Crystal & Symmetry & Theory & Shear modulus [GPa] & Young's modulus [GPa] \\
\hline
Br$_{2}$CZr$_{2}$ & #164 & r²SCAN+D4 & 28 & 71 \\
CoMnSi$_{4}$ & #142 & DFT-r2SCAN & 139 & 335 \\